BiIrSe [P213] | r²SCAN+rVV10 | density ρ 12.64 g/cc | energy relative to the most stable decomposition products -79 meV per atom | cohesive energy per atom 4.61 eV per atom [expt.: density 12.82 g/cm³ (pyrite type, 298 K, ordered, X-ray density)]
Ca122 [I4/mmm] | r2SCAN | rigidity modulus 23 GPa | Young's modulus of elasticity 63 GPa
B20 RuGe [P2₁3] | Boltzmann equation in the hybrid HSE06 | ratio of coherences' conductivity κ_C to total lattice thermal conductivity at 300 K (Boltzmann equation, HSE06) 1.30 % | ratio of largest to smallest principal lattice thermal conductivity at 300 K from the phonon Boltzmann equation at the HSE06 level 1.00 | min. principal κ_L (300 K, BTE, HSE06) 11.69 W m-1 K-1 | average phonon broadening relative to mode frequency at 300 K from the BTE with the HSE06 hybrid functional 0.53 % | average lattice thermal conductivity at 300 K (HSE06) 11.69 W m-1 K-1
Nb₅W₄ [I4/mmm] | r2SCAN | rigidity modulus 69 GPa | Young's modulus of elasticity 187 GPa
ScSbS₃ [P2₁/m] | r²SCAN+rVV10 | calculated minimum direct energy gap 1.20 eV
BiMg2O4 [C2/m] | r2SCAN | density ρ 5.95 g/cc | energy relative to the most stable decomposition products 139 meV per atom | cohesive energy per atom 4.46 eV per atom
PbAl₂S₄ [Cccm] | HSE06 | calculated VBM–CBM gap 3.49 eV
YVO4 [I41/amd] | Boltzmann equation in r²SCAN | fractional contribution of intermode tunnelling to κ_ph at T = 300 K from the phonon Boltzmann equation in r2SCAN 4.95 % | lattice thermal conductivity anisotropy ratio κ_max/κ_min at 300 K (BTE, r2SCAN) 1.42 | minimum over directions of the lattice thermal conductivity κ_l at 300 K from r2SCAN Boltzmann transport 8.09 W m-1 K-1 | r2SCAN BTE mode-averaged phonon linewidth normalized by frequency at 300 K 1.89 % | average κ_L at 300 K (BTE, r2SCAN) 9.23 W m-1 K-1 [expt.: thermal conductivity 9.6 W/(m K) (zircon, single crystal, along a, 300 K, undoped)]
Cd4TeSe3 [Pmm2], (001) surface | r²SCAN+rVV10 | γ_surf 0.54 J m-2
Al2BiSb [P-4m2] | r²SCAN+rVV10 | atomic volume 30.5 Å³/atom
Pt2Bi3Sb [P21], (20-1) surface | r2SCAN | work function 4.51 eV
LiSc₅Cd₆ [Immm] | anisotropic Eliashberg theory in r²SCAN | superconducting transition temperature from anisotropic Eliashberg theory in r2SCAN, including any correction for spin-orbit coupling 0.0 K
Sr4PtO6 [R-3c] | HSE06 | calculated minimum direct energy gap 3.95 eV | calculated electronic band gap E_g with SOC included 3.92 eV
BaSrCe₂O₆ [P2₁/m] | r2SCAN | atomic volume 16.6 Å³/atom
scandium monoxide [Pmmn] | linear response in r²SCAN | r2SCAN electron-phonon coupling constant λ including any spin-orbit correction 0.21
Zr2CN [R-3m] | r2SCAN | width of the spectral range with hyperbolic behavior 0.00 eV | C* (CIE L*C*h) 25 | CIE L* 53 | CIELAB a* 24 | b* (yellowness/blueness) -2 | minimum ħω_p over polarizations 6.49 eV
HfZr₄N₄ [I4/m] | r²SCAN, at 300 K with vibrations | vibrationally corrected r²SCAN volume at 300 K 13.45 Å³/atom
Nb3Te2 [I4/mmm], (001) surface | r²SCAN+rVV10 | work function 3.90 eV
Zn₃TeSe₂ [Cc] | Boltzmann equation in r²SCAN+rVV10 | fractional contribution of intermode tunnelling to κ_ph at T = 300 K from the phonon Boltzmann equation in r2SCAN 1.73 % | κ_lat anisotropy (most conductive over least conductive direction) at T = 300 K in r2SCAN with a dispersion correction 1.15 | smallest principal value of the lattice thermal conductivity tensor at 300 K from r²SCAN with van der Waals interactions 10.34 W m-1 K-1 | r2SCAN+vdW average phonon linewidth-to-frequency ratio at 300 K 1.0 % | average κ_L at 300 K (BTE, r2SCAN) 11.22 W m-1 K-1
Er₃Pd₈Sb₄ [Fm3̄m] | r²SCAN, with independent particles | film extinction coefficient at 365 nm 2.22 | real part of the film's complex refractive index at 365 nm 2.45
Hf3TiN4 [R-3m] | r2SCAN | rigidity modulus 175 GPa | Young's modulus of elasticity 434 GPa
CuHg₂AlTe₄ (101) surface [I4̄] | r²SCAN+rVV10 | γ_surf 0.45 J m-2
half-Heusler HfCoBi [F4̄3m] | r²SCAN+rVV10 | rigidity modulus 76 GPa | Young's modulus of elasticity 193 GPa
Sr5Si2N6 [C2/c], (11-1) surface | r2SCAN | IP 2.06 eV